Calculations on Ba₂ZnAl₂ (Immm) with r2SCAN yield a mean imaginary part of the interband dielectric function from 800 to 2500 nm of 16.